First-principles data

At the PET-OMAD-S (machine-learned potential) level, orthorhombic MoSi8TiZr2 (space group Amm2, No. 38) shows a formation energy of -0.61 eV per atom.
According to PBEsol, monoclinic ordered Hf0.25Zr0.5Ti0.25O2 (space group P2, No. 3) (75% unlike-species pairs, P2 ordering) has a formation energy of -3.44 eV per atom.
According to PET-OMat-S (machine-learned potential), monoclinic CdTe3Zn2 (space group Cm, No. 8) (39% unlike-species pairs, Cm ordering) has a formation energy of -0.46 eV per atom.
At the PBE level, orthorhombic In2Se4Zn (space group Aem2, No. 39) (remark: doubtful: it includes the strain energy of another functional's geometry) shows a formation energy of -0.58 eV per atom.
According to PET-MAD-S 1.6 (machine-learned potential), ZnCd3S4 (space group Amm2) (Imm2 order) has a formation energy of -0.86 eV per atom.
According to optB88-vdW, GaAlN2 (space group Cm) (remark: doubtful: it includes the strain energy of another functional's geometry) has a formation energy of -1.17 eV per atom.
According to SCAN, monoclinic Fe2NiRu (space group P2/m, No. 10) (remark: doubtful: it includes the strain energy of another functional's geometry) has a formation energy of 0.10 eV per atom.
According to r²SCAN+D3(BJ), trigonal GeP2Pb (space group P3m1, No. 156) has a formation energy of 0.08 eV per atom.
According to SevenNet-l3i5 (machine-learned potential), orthorhombic Ba2O9SrZr3 (space group Pmm2, No. 25) has a formation energy of -3.22 eV per atom.
According to r2SCAN, monoclinic FeMn3Te4 (space group C2/m, No. 12) (remark: doubtful: it includes the strain energy of another functional's geometry) has a formation energy of -0.39 eV per atom.
At the PBE level, tetragonal Ba2GaO6Ta (space group P4/mmm, No. 123) shows a formation energy of -2.69 eV per atom.
At the PBEsol level, monoclinic GeMoSi3Ti3 (space group Pm, No. 6) (remark: doubtful: it relaxed to a cell whose proportions differ from the given one's by over 8%) shows a formation energy of -0.48 eV per atom.
At the PBEsol level, trigonal CoMnPd (space group P-3m1, No. 164) (remark: not the ground state; doubtful) shows a formation energy of 0.15 eV per atom.
According to r2SCAN, orthorhombic Ca4OPSb (space group Cmcm, No. 63) (78% unlike-species pairs, Amm2 ordering) (remark: doubtful: it includes the strain energy of another functional's geometry) has a formation energy of -1.85 eV per atom.
At the WC level, trigonal Al4CN3Ti8 (space group P-3m1, No. 164) (remark: doubtful: it includes the strain energy of another functional's geometry) shows a formation energy of -1.27 eV per atom.
According to LDA, tetragonal AlFS2Sr (space group P4/mmm, No. 123) has a formation energy of -2.38 eV per atom.
At the rev-vdW-DF2 level, rhombohedral C3GeSi4 (space group R3m, No. 160) shows a formation energy of 0.03 eV per atom.
According to revPBE, LiMgIn2 (space group F-43m) has a formation energy of -0.10 eV per atom.
According to PBE, orthorhombic Ge2O8PbSi (space group Cmm2, No. 35) (remark: doubtful: it includes the strain energy of another functional's geometry) has a formation energy of -1.54 eV per atom.
At the LDA level, tetragonal CuO2Sn (space group I4mm, No. 107) shows a formation energy of -1.08 eV per atom.
According to PBEsol, full-Heusler AlCrMn2 (remark: doubtful) has a formation energy of -0.17 eV per atom.
At the PBE level, tetragonal O2Si (space group I41/amd, No. 141) shows a formation energy of -2.50 eV per atom. Experimentally, O2Si (cristobalite) has a formation enthalpy of -909.5 kJ/mol (298 K, marked uncertain).
At the r2SCAN level, cubic AlMoNi2 (space group Fm-3m, No. 225) shows a formation energy of -0.18 eV per atom.
At the r2SCAN level, trigonal CN2NbW2 (space group P3m1, No. 156) shows a formation energy of -0.53 eV per atom.